Computed values

Crystal, Space group, System, Theory, Remark, Result
Ti2NbVO8 (titanium niobium vanadium oxide), P1, -, GGA-PBE, -, N(E) within ~0.4 eV of E_F 0.382 states/eV per atom; spin polarization P close to the Fermi level 75.29 %; max. atomic spin moment m_s 1.470 μ_B
MgZnSe2, P3m1, -, HSE06@PBE, -, theoretical largest energy gap near the Fermi level 2.680 eV; theoretical E_gap (HOMO-LUMO) 2.680 eV
Fe2SSe, P4mm, "2D sheet, 4 layers", rev-vdW-DF2, doubtful, energy of cleavage 0.41 J m⁻²
BaSi2 (barium silicide), P6/mmm, "(11-20) surface plane, 4.1 Å film", GGA-PBE, -, work function φ 2.80 eV
W4Se7S, R3m, "2D sheet, 2 layers", r²SCAN, doubtful, valence band maximum below the vacuum level 5.07 eV
VN (vanadium nitride), -, "slab model of the (11-20) surface, about 8 Å thick, with Ti for the outermost V", GGA-PBEsol, -, N(E) within ~0.2 eV of E_F 0.472 states/eV per atom; spin polarization P close to the Fermi level 38.03 %; max. atomic spin moment m_s 0.360 μ_B
wurtzite AlP, P63mc, "neutral O interstitial, 48-atom cell", GGA-PBEsol, -, largest displacement of a host atom 0.430 Å
GeSb2S2Te2, R3m, "2D sheet, 1 layer", rev-vdW-DF2, -, energy of cleavage 0.34 J m⁻²